Relaxed structures from a DFT study of a free-standing (110) film of 4 cation layers cut from α-PbO2-type (Pbcn) GeO2; indexed on a 4.3 × 5.3 × 4.8 Å cell, with 2 HF taken up on each face per 33 Å² cell

They can include metastable forms, forms that only their symmetry keeps from distorting, and reference structures, such as a clean host or a free molecule. Many lattices were held, and may come from another functional. Learned potentials proposed many of the starting structures, and made any amorphous part.

A film (4 F, 16 Ge, 4 H and 32 O atoms), relaxed in r2SCAN+rVV10:
56
Lattice="4.773 0 0 0 6.8467 0 0 0 28.3" pbc="T T F"
F 2.929 0.841 7.007
F 4.229 4.264 7.007
H 2.197 2.358 7.341
H 0.189 5.782 7.341
O 2.025 3.102 7.962
O 0.361 6.525 7.962
Ge 3.578 0.473 8.612
Ge 3.581 3.896 8.612
O 4.421 2.151 8.701
O 2.737 5.574 8.701
O 1.991 0.916 9.516
O 0.394 4.34 9.516
Ge 1.189 2.59 9.651
Ge 1.196 6.014 9.651
O 2.768 3.409 10.289
O 4.39 6.832 10.289
O 0.376 2.373 11.319
O 2.008 5.796 11.319
Ge 3.579 3.189 11.952
Ge 3.578 6.613 11.951
O 2.763 1.439 12.074
O 4.394 4.863 12.074
O 0.378 0.209 12.878
O 2.006 3.632 12.878
Ge 1.191 1.883 13.002
Ge 1.192 5.306 13.003
O 4.393 2.699 13.632
O 2.764 6.122 13.632
O 2.006 1.659 14.667
O 0.377 5.083 14.667
Ge 3.577 2.476 15.296
Ge 3.578 5.899 15.297
O 4.392 0.726 15.42
O 2.763 4.149 15.421
O 0.375 2.919 16.225
O 2.007 6.342 16.225
Ge 1.191 1.169 16.348
Ge 1.191 4.592 16.348
O 2.762 1.985 16.98
O 4.393 5.408 16.98
O 0.38 0.948 18.01
O 2.002 4.371 18.01
Ge 3.573 1.765 18.649
Ge 3.582 5.189 18.649
O 2.779 0.017 18.784
O 4.376 3.44 18.784
O 2.033 2.206 19.598
O 0.349 5.629 19.599
Ge 1.192 0.461 19.688
Ge 1.189 3.884 19.688
O 4.409 1.254 20.338
O 2.746 4.678 20.338
H 4.581 1.998 20.959
H 2.574 5.421 20.959
F 1.841 0.092 21.293
F 0.542 3.515 21.293

A film (4 F, 16 Ge, 4 H and 32 O atoms), relaxed in r2SCAN+rVV10:
56
Lattice="4.773 0 0 0 6.8467 0 0 0 28.3" pbc="T T F"
F 2.88 0.722 7.003
F 4.284 4.147 7.002
H 0.935 0.132 7.363
H 1.459 3.556 7.363
O 2.042 3.083 7.983
O 0.351 6.506 7.984
Ge 3.576 0.516 8.601
Ge 3.591 3.939 8.601
O 4.418 2.178 8.704
O 2.749 5.601 8.705
O 2.002 0.95 9.53
O 0.393 4.373 9.529
Ge 1.19 2.621 9.669
Ge 1.205 6.044 9.669
O 4.39 0.003 10.29
O 2.778 3.427 10.29
O 0.381 2.392 11.328
O 2.016 5.816 11.328
Ge 3.584 3.211 11.954
Ge 3.587 6.634 11.955
O 2.769 1.46 12.083
O 4.401 4.883 12.083
O 0.386 0.229 12.884
O 2.012 3.652 12.883
Ge 1.199 1.903 13.011
Ge 1.2 5.326 13.011
O 4.4 2.719 13.638
O 2.772 6.142 13.639
O 2.014 1.679 14.674
O 0.385 5.101 14.673
Ge 3.587 2.494 15.302
Ge 3.587 5.917 15.302
O 4.401 0.744 15.426
O 2.772 4.168 15.426
O 0.384 2.937 16.231
O 2.016 6.361 16.231
Ge 1.201 1.187 16.353
Ge 1.2 4.61 16.353
O 2.771 2.003 16.986
O 4.402 5.427 16.986
O 0.389 0.966 18.015
O 2.012 4.39 18.015
Ge 3.583 1.783 18.654
Ge 3.591 5.207 18.654
O 2.788 0.035 18.788
O 4.385 3.458 18.788
O 2.042 2.224 19.603
O 0.358 5.647 19.604
Ge 1.202 0.478 19.692
Ge 1.199 3.901 19.692
O 4.419 1.273 20.342
O 2.754 4.696 20.343
H 4.591 2.017 20.962
H 2.581 5.44 20.963
F 1.85 0.11 21.298
F 0.549 3.533 21.297

A film (4 F, 16 Ge, 4 H and 32 O atoms), relaxed in r2SCAN+rVV10:
56
Lattice="4.773 0 0 0 6.8467 0 0 0 28.4" pbc="T T F"
F 2.931 0.855 7.021
F 4.228 4.279 7.02
H 2.198 2.373 7.355
H 0.19 5.797 7.356
O 2.025 3.117 7.975
O 0.361 6.54 7.977
Ge 3.578 0.487 8.627
Ge 3.582 3.911 8.626
O 4.422 2.165 8.715
O 2.737 5.588 8.716
O 1.992 0.931 9.53
O 0.395 4.354 9.53
Ge 1.189 2.605 9.664
Ge 1.197 6.029 9.666
O 2.768 3.422 10.303
O 4.391 6.845 10.304
O 0.377 2.385 11.333
O 2.008 5.808 11.335
Ge 3.58 3.2 11.965
Ge 3.579 6.622 11.967
O 2.764 1.45 12.089
O 4.396 4.873 12.091
O 0.378 0.22 12.895
O 2.007 3.643 12.894
Ge 1.192 1.894 13.016
Ge 1.193 5.317 13.023
O 4.394 2.708 13.647
O 2.765 6.131 13.65
O 2.007 1.668 14.682
O 0.38 5.091 14.688
Ge 3.579 2.484 15.31
Ge 3.58 5.903 15.315
O 4.392 0.733 15.439
O 2.764 4.156 15.442
O 0.376 2.925 16.24
O 2.009 6.35 16.247
Ge 1.192 1.177 16.361
Ge 1.194 4.597 16.38
O 2.762 1.993 16.995
O 4.395 5.414 17.003
O 0.381 0.964 18.027
O 1.997 4.369 18.042
Ge 3.569 1.778 18.657
Ge 3.581 5.18 18.667
O 2.783 0.016 18.797
O 4.385 3.439 18.806
O 2.031 2.192 19.624
O 0.35 5.64 19.626
Ge 1.195 0.453 19.685
Ge 1.178 3.864 19.756
O 4.458 1.324 20.34
O 2.766 4.664 20.343
H 3.899 0.923 21.023
H 2.598 5.368 21
F 1.923 0.123 21.29
F 0.608 3.653 21.38
